DFT results

formula	space group	case	theory	remark	result
ordered In0.5Ga0.5S0.5Se0.5	C2/m, No. 12	As dopant on a S site, sublattice concentration 1/6	r2SCAN+D3(BJ)	-	lattice parameter a 10.66 Å; lattice constant b 3.893 Å; c lattice constant 10.03 Å; mean dopant–neighbour distance over the 3 closest atoms 2.482 Å; ΔV/V (per-atom volumes) 0.648 %
La-Pd-Ni-Sn compound La3Pd2NiSn3	P31m, No. 157	-	r2SCAN meta-GGA	-	lattice parameter a 7.686 Å; c lattice constant 4.117 Å
BaCaBiBr	R-3m	-	r2SCAN meta-GGA	-	lattice parameter a 5.304 Å; c lattice constant 39.27 Å
rubidium lithium tin fluoride (RbLiSnF6)	P312, No. 149	-	r2SCAN meta-GGA	-	lattice parameter a 5.341 Å; c lattice constant 6.132 Å; volumetric mass density 3.564 g cm⁻³; mean NN distance 2.076 Å; smallest interatomic separation 1.976 Å
Co-Pt compound CoPt	R3m, No. 160	-	DFT (PBEsol)	-	lattice parameter a 2.663 Å; c lattice constant 51.15 Å
lanthanum hafnium oxide (La2Hf3O9)	I23, No. 197	Sc dopant on a Hf site, sublattice concentration 1/6	r2SCAN meta-GGA	-	lattice parameter a 9.382 Å; mean dopant–neighbour distance over the 6 closest atoms 2.099 Å; ΔV/V (per-atom volumes) -0.915 %
open-framework silicon (Si24)	-	Bi substitutional (site 1 of 3), sublattice concentration 1/60	r2SCAN meta-GGA	-	lattice parameter a 3.863 Å; lattice constant b 10.75 Å; c lattice constant 12.68 Å; mean dopant–neighbour distance over the 4 closest atoms 2.661 Å; ΔV/V (per-atom volumes) 1.107 %
RuN2 (ruthenium dinitride)	Pnnm, No. 58	Ni dopant on a Ru site, sublattice concentration 1/8	r2SCAN meta-GGA	-	lattice parameter a 4.042 Å; lattice constant b 4.854 Å; c lattice constant 2.722 Å; mean dopant–neighbour distance over the 6 closest atoms 2.077 Å; ΔV/V (per-atom volumes) -0.838 %
Ir5Co4	I4/mmm	-	r2SCAN meta-GGA	not the ground state	lattice parameter a 7.847 Å; c lattice constant 3.779 Å
titanium niobium carbide (Ti2NbC)	C2/m, No. 12	-	r2SCAN meta-GGA	-	lattice parameter a 5.128 Å; lattice constant b 3.058 Å; c lattice constant 7.512 Å; volumetric mass density 5.829 g cm⁻³; mean NN distance 2.286 Å; angle between the a and c axes of the conventional cell 103.9 degrees
chromium cobalt arsenide (CrCo5As)	P4/mmm, No. 123	Rh dopant on a Co site (12-fold site), sublattice concentration 1/20	r2SCAN meta-GGA	doubtful	lattice parameter a 3.635 Å; c lattice constant 6.309 Å; mean dopant–neighbour distance over the 12 closest atoms 2.539 Å; ΔV/V (per-atom volumes) 1.968 %
α-tin	Fd-3m, No. 227	Co substitutional, sublattice concentration 1/32	r2SCAN meta-GGA	-	lattice parameter a 6.519 Å; mean dopant–neighbour distance over the 4 closest atoms 2.543 Å; ΔV/V (per-atom volumes) -2.203 %
Cr-Fe compound Cr7Fe	R-3m, No. 166	Mn dopant on a Fe site, sublattice concentration 1/4	DFT (PBEsol)	-	lattice parameter a 7.940 Å; c lattice constant 9.744 Å; mean dopant–neighbour distance over the 8 closest atoms 2.431 Å; ΔV/V (per-atom volumes) 0.145 %
T′-lanthanum cuprate	-	As dopant on an O site (6-fold site), sublattice concentration 1/20	r2SCAN meta-GGA	-	lattice parameter a 4.069 Å; c lattice constant 12.89 Å; mean dopant–neighbour distance over the 2 closest atoms 2.193 Å; ΔV/V (per-atom volumes) 6.075 %
La-Rh-Pd-In compound LaRhPdIn2	P4/nmm, No. 129	-	r2SCAN meta-GGA	-	lattice parameter a 4.594 Å; c lattice constant 10.65 Å; volumetric mass density 8.538 g cm⁻³; mean NN distance 2.779 Å; smallest interatomic separation 2.608 Å
ThN (thorium mononitride)	-	(001) surface slab, slab thickness of about 13 Å	DFT (PBEsol)	-	lattice parameter a 3.623 Å; mean NN distance 2.494 Å; geometric thickness (center to center of the outermost atoms) 10.17 Å